When a free-standing (001) slab of monoclinic (P21/c) HfO2 with 6 cation layers (with 1 × (O replaced by NH) on each face per 26 Å² cell) is calculated with HSE06 on r2SCAN+rVV10 geometries (remark: not checked against measurements), the specific surface energy (mean of both faces, relative to the crystal and free NH3 and H2O at 0 K) is 2.22 J m⁻², the energy with respect to the bulk monoclinic (P21/c) phase and isolated NH3 and H2O molecules at 0 K is 609.5 meV per cation and the surface functionalization energy per O replaced by NH (from the bare film, reactant NH3, byproduct H2O, negative if downhill) is 1.004 eV.
When a free-standing ZrO2 slab (parent phase: cubic Fm-3m, orientation: (110), cation layers: 7) (bare, held to its symmetry) is calculated with r2SCAN+rVV10 (remark: not checked against measurements; keeps its phase only while its symmetry is held), the specific surface energy (mean of both faces) is 1.78 J m⁻², the energy measured from that of the bulk P21/c monoclinic structure is 718.9 meV per cation, the E − E_min (E_min: lowest energy found for this film) is 61 meV per cation and the magnitude of the vacuum potential step across the slab is 0.00 eV.
We ran PBEsol on r2SCAN+rVV10 geometries on a free-standing (010) film of 2 cation layers cut from polar orthorhombic (Pca21) Hf0.5Zr0.5O2 (polar axis c, Hf and Zr in alternate planes, with 2 H2O taken up on each face per 27 Å² cell) (remark: the same calculation in r2SCAN+rVV10 missed its lab check) and found that its specific surface energy (mean of both faces, relative to the crystal and free H2O at 0 K) is -0.14 J m⁻².